| formula | symmetry | method | formation energy per atom [eV/atom] |
|---|---|---|---|
| Ba2NH | P-3m1 | PBEsol | -0.61 |